Compound  Space group  Case  Functional  Remark  Surface energy [J/m²]
NiRu₃(110) surface  Pmmm, no. 47  6.5 Å film  PET-OMat-S (machine-learned potential)  -  2.27
As₂OSi₂(010) surface  Cmc2₁, no. 36  9.5 Å film  MACE-MPA-0 (machine-learned potential)  -  0.58
Cu₂NiSn(001) surface  Cmcm, no. 63  6.5 Å film  RPBE  doubtful: it includes the strain energy of another functional's geometry  0.81
CoIrSi₂(001) surface  P2₁, no. 4  9.2 Å film  PBE  -  1.49